Ag$_3$In$_2$GaTe$_6$ (space group C2) by r2SCAN+D3(BJ) => formation energy -0.3 eV/atom
LiZrPdIn (space group F$\bar{4}$3m) by SevenNet-l3i5 (machine-learned potential) => shear modulus (Hill average) 25.75 GPa, Young's modulus (Hill average) 71.54 GPa, elastic constant C11 125.4 GPa, elastic constant C12 98.35 GPa, elastic constant C44 39.56 GPa, Poisson's ratio (Hill average) 0.389
NbCdI$_4$ (space group C2/m) by rVV10 => formation energy -0.7 eV/atom
ordered MgAgGaSe$_{1.5}$S$_{1.5}$ (space group P1) by DFT (r2SCAN) => formation energy -0.9 eV/atom
Ba4ClF7 (space group Pm) by DFT (PBEsol) => bulk modulus 29 GPa
iron monoboride (space group Cmcm) by DFT (PBEsol) (remark: without LO-TO splitting) => highest zone-center phonon 745 cm-1
GeSiC$_3$ (space group R$\bar{3}$m) by r2SCAN+rVV10 => lowest optical phonon at the zone centre (negative if imaginary) 115.9 cm⁻¹
ReAlB4 (space group P6/mmm) by HSE12s => calculated band gap 0.0 eV